Simulation summary

We ran DFT (r2SCAN) on Ti2CrIr [Fm-3m] and found that its bulk modulus B is 188 GPa.
We ran r2SCAN+rVV10 shifted to the HSE06 gap on Rb2Ga2As2O [C2/m, monoclinic] and found that its long-wavelength index of refraction is 2.56, its high-frequency dielectric constant ε_∞ is 6.53, its n(589 nm) is 2.97, its long-wavelength Δn is 0.503, its optical birefringence at 589 nm is 0.913 and its direct absorption onset at α = 1 μm⁻¹ is 2.07 eV.
We ran DFT (r2SCAN) on Y2ScGe2 [P4/mbm, tetragonal] and found that its magnon bandwidth W is 69 meV.
We ran DFT (r2SCAN) on Fe3Zn10 [Fmm2] and found that its shortest Fe–Fe bond length is 2.50 angstrom, its minimum Fe–Zn interatomic distance is 2.52 angstrom and its shortest Zn–Zn bond length is 2.55 angstrom.
When Pd2PtCu [Cmmm, orthorhombic] is calculated with DFT (r2SCAN), the average partial charge on palladium by Bader partitioning is -0.03 e, the average partial charge on platinum by Bader partitioning is -0.26 e and the average partial charge on copper by Bader partitioning is 0.33 e.
We ran DFT (r2SCAN) on La2Au4InSi3 [P-4m2, tetragonal] and found that its average Bader volume per La atom is 21.8 Å^3, its average Bader volume per Au atom is 23.9 Å^3, its average Bader volume per In atom is 19.0 Å^3 and its average Bader volume per Si atom is 16.5 Å^3.
We ran DFT (r2SCAN) on CaPd12B4 [Im-3, cubic] and found that its principal EFG component V_zz at the Ca site is 0.00 ×10²¹ V/m², its principal EFG component V_zz at the Pd site is -2.35 ×10²¹ V/m², its EFG asymmetry (Pd) is 0.20, its magnitude of the Pd quadrupole coupling constant is 37.4 MHz, its highest NQR transition frequency for Pd is 11.1 MHz and its principal EFG component V_zz at the B site is 0.09 ×10²¹ V/m².
When argyrodite Cu8SiSe6 [Pmn2_1, orthorhombic] is calculated with r2SCAN shifted to the HSE06 gap, the refractive index along the a axis at 589 nm is 3.51, the n_b(589 nm) is 3.41 and the index of refraction along c at a wavelength of 589 nm is 3.53.